Task: estimate the r2SCAN meta-GGA result for ordered BAl0.5In2.5Sb2As2 (Imm2, no. 44).
Answer: DOS within ~0.4 eV of E_F 0.087 states/eV per atom and ΔH_mix relative to BAl3Sb2As2 (Cmm2) and BIn3Sb2As2 (Cmm2) 9.409 meV atom⁻¹

Q: What does r2SCAN-L give for Ag2Al intermetallic (P-62m, no. 189)?
A: The DOS within ~0.4 eV of E_F is 0.273 states/eV per atom.

Task: estimate the r2SCAN meta-GGA result for substitutional gallium on the silicon site (site 3 of 3) in Ti3Ta3Si4 (titanium tantalum silicide) (C2, no. 5) (1 out of 12).
Answer: DOS within ~0.4 eV of E_F 0.363 states/eV per atom

Task: estimate the DFT (PBEsol) result for HfAu5Zn4 intermetallic (P4/mmm, no. 123).
Answer: DOS within ~0.4 eV of E_F 0.384 states/eV per atom